Simulation summary

Compound, Symmetry, Case, Method, Remark, Result
"3-atom Co cluster on the bare (001) surface of tetragonal, β-Mo2N-type W2N", -, "most stable structure found, including reactions with the surface", DFT-PBEsol, "the same calculation in r2SCAN+rVV10 missed its lab check; it reacts with the surface, and a lower structure may well be missing; its magnetic state differs between methods; the surface is metastable, as it has a lower form", binding energy per atom against isolated adatoms (positive if bound) 0.05 eV; energy per atom relative to the bulk metal -0.22 eV; binding energy per atom against free atoms (positive if bound) 6.04 eV
rock salt GaN with Mg on 8.33% of the cation sites and Si on 8.33% of the cation sites, -, "stress-free, one quasi-random Ga40Mg4Si4N48 cell", r2SCAN+rVV10, -, volume per cation site 18.43 Å³
4H-carborundum, -, "vacancy-chlorine pair (VSi–ClC), 4H polytype, charge +1, spin 1, on the hexagonal site of Si and the quasi-cubic site of C, about Cs symmetry, nucleus: C with 3 Si at 1.83 to 1.84 Å, with the most spin, mean of 2 alike", hybrid DFT (HSE06), -, principal ¹³C hyperfine value (smallest in size) 33.8 MHz; principal ¹³C hyperfine value (middle in size) 34.4 MHz; principal ¹³C hyperfine value (largest in size) 109 MHz; core-polarization part of the isotropic ¹³C hyperfine coupling -28.4 MHz
amorphous Si4O5N2, -, one H2O molecule, transition-state theory on r2SCAN+rVV10, "not checked against measurements; a learned potential made the glass; may hold only below about 10^2 Pa; for the intact gas, which may also react with the glass; uncertain by an order of magnitude or more; a real film may be far more permeable; in some cells a lower path may be missing, or the top is approximate, as no saddle converged", "log10 of the permeability in mol/(m s Pa) (dilute gas, 25 °C, median over 5 cells) -28.3"
gaseous SiF3(O2CH), -, name: trifluoro(formato)silane, binary-encounter-Bethe (BEB) theory on Hartree-Fock orbitals with an ωB97M-V threshold, not checked against measurements, "electron-impact ionization rate coefficient (Maxwellian electrons, kT = 2 eV) 3e-17 m³/s; electron-impact ionization rate coefficient (Maxwellian electrons, kT = 3 eV) 3.9e-16 m³/s; electron-impact ionization rate coefficient (Maxwellian electrons, kT = 5 eV) 4.1e-15 m³/s; electron-impact ionization rate coefficient (Maxwellian electrons, kT = 10 eV) 3.4e-14 m³/s"
adsorbed Co cluster of 6 atoms on alpha-cristobalite SiO2 (101) having 4.9 Si-CH3 terminations per nm², -, -, r2SCAN+rVV10, "this method missed its lab check; reactions weren't searched for, so a lower one may exist", "energy of a form that breaks surface bonds, relative to the lowest intact form -0.81 eV"
hydroxylated monoclinic HfO2(-111) with terminal and bridging OH densities of 2.3 and 2.3 nm⁻² respectively, -, "band of the symmetric Mo-O stretch of O bonded to Hf and Mo (mixed with the skeletal bend at Hf bonded to seven O; one mode per cell) at the reacting site after the step O-H* + MoO2Cl2 → O-MoO2Cl* + HCl, cell area 1.3 nm²", DFT-PBEsol, not checked against measurements; the product may have lower forms, "infrared intensity (per cell, field normal to the surface) 50 km/mol"
"Co(CO)3(NO)-adsorbed hydroxylated m-ZrO2 (-111) surface, 4.5 bridging OH groups/nm²", -, associative (non-dissociative) adsorption at 0.75 nm⁻², r2SCAN+rVV10, -, deformation energy of the surface 0.02 eV; deformation energy of the adsorbate 0.02 eV; interaction energy of the deformed adsorbate and surface -0.68 eV; nonlocal dispersion term of the adsorption energy -0.37 eV
regular O atom near the interface of amorphous Al2O3 on β-Ga2O3(-201), -, "3.4 Å into the amorphous Al2O3 from interface 1, total charge +1, reaction: O-H → H on another O, sought towards the channel's middle", HISS, one path at one site in one model; the reactants have a lower arrangement; not checked against measurements, forward barrier 0.29 eV; reaction energy (final less initial state) 0.17 eV
zincblende gallium(III) antimonide, -, "fluorine-on-antimony substitution (FSb), q = 0, F displaced into an interstitial–vacancy-like geometry, n_def = 1 × 10²⁰ cm⁻³", r2SCAN + T-matrix and Boltzmann transport, this method missed its lab check, lattice thermal conductivity at 200 K 16.1 W/(m K); lattice thermal conductivity at 400 K 10.4 W/(m K); lattice thermal conductivity at 600 K 7.86 W/(m K)
YAG (yttrium aluminium garnet), Ia-3d, antimony-on-yttrium substitution (SbY), DD-RSH-CAM, the host's gap may be too wide, transition level above valence band (+2/0) 3.51 eV; transition level below conduction band (+2/0) 4.57 eV
interstitial O in amorphous In-Zn oxide (In:Zn = 1:2), -, "at a site where it rests at charge 0 as a peroxide ion, with O bonded to Zn at 2.00 Å, Zn at 2.07 Å, In at 2.24 Å, and O bonded to In at 2.19 Å, In at 2.51 Å", HSE06 (relaxed in HSE06), "a learned potential made the glass; not checked against measurements, and a related check on crystals missed; one site in one model", transition level above valence band (0/-2) 1.42 eV